Computed values

HoVO3 (Pnma) | DFT-HSE06 | ion-clamped dielectric constant: 4.67 | refractive index: 2.16 | Δn: 0.065 | normal-incidence reflectivity from ε_∞: 0.135 | α_el: 7.28 Å³ per formula unit
GaAlS3 (Cc) | DFT-r2SCAN (remark: signs depend on the cell's orientation) | piezoelectric tensor component e31: 0.09 C/m2 | piezoelectric tensor component e32: 0.20 C/m2 | piezoelectric tensor component e33: 0.05 C/m2 | piezoelectric tensor component e35: 0.11 C/m2
DyAu2Si2 (I4/mmm) | DFT-r2SCAN | intraband plasma frequency Ω_p: 5.1 eV | rms Fermi velocity: 0.86 ×10⁶ m/s | density of states at the Fermi level for both spins: 0.24 per eV per atom | electron–phonon coupling constant λ: 0.41 | λ_tr: 0.42 | energy below which phonons contribute 50% of the transport coupling constant λ_tr: 9.8 meV
Cu2Te2O5Cl2 (P-4) | DFT-r2SCAN | one-dimensional rms displacement of Cu atoms at 0 K: 0.046 angstrom | one-dimensional rms displacement of Te atoms at 0 K: 0.037 angstrom | one-dimensional rms displacement of Cl atoms at 0 K: 0.067 angstrom | one-dimensional rms displacement of O atoms at 0 K: 0.062 angstrom
ZrTiO4 (P2/c) | DFT-r2SCAN | m_h* (Fröhlich model): 2.4 m_0 | electron effective mass in the Fröhlich model: 3.0 m_0
BN (boron nitride) (P-6m2), at T = 600 K | r²SCAN+rVV10 | wavenumber below which modes carry 50% of the heat in a polycrystal with 100 nm grains: 587 cm-1 | wavenumber below which modes carry 90% of the heat in a polycrystal with 100 nm grains: 868 cm-1
BaGeSi3O9 (P-6c2) | DFT-r2SCAN | one-dimensional rms displacement of Ba atoms at 298 K: 0.100 angstrom | one-dimensional rms displacement of Ge atoms at 298 K: 0.061 angstrom | one-dimensional rms displacement of Si atoms at 298 K: 0.061 angstrom | one-dimensional rms displacement of O atoms at 298 K: 0.088 angstrom
Ca2ScSbO6 (P2_1/c) | DFT-r2SCAN (remark: without LO-TO splitting) | highest optical phonon frequency at Γ: 750 cm-1
TaPtAl (F-43m) | DFT-r2SCAN (remark: signs depend on the cell's orientation) | piezoelectric tensor component e14: 0.35 C/m2
ordered Ba0.75Sr0.25O (Pm-3m), hole-type charge carriers | HSE06+SOC | Seebeck coefficient S at T = 300 K and doping concentration 1e+18 cm⁻³: 601 μV/K | Seebeck coefficient S at T = 300 K and doping concentration 1e+19 cm⁻³: 406 μV/K | Seebeck coefficient S at T = 300 K and doping concentration 1e+20 cm⁻³: 237 μV/K | Seebeck coefficient S at T = 300 K and doping concentration 1e+21 cm⁻³: 111 μV/K
InSiSe3 (C2/m) | r²SCAN+rVV10 (remark: has imaginary modes) | most negative phonon frequency: -19 cm-1 | highest lattice vibrational frequency: 462 cm-1 | frequency of the uppermost LO branch as q → 0: 462 cm-1
Sr2Fe2OSe2F2 (I4/mmm), at 600 K | DFT-r2SCAN | median heat-carrier speed in the least thermally conductive direction: 1.7 km/s | median relaxation time of heat-carrying phonons along the lowest-κ direction: 2.9 ps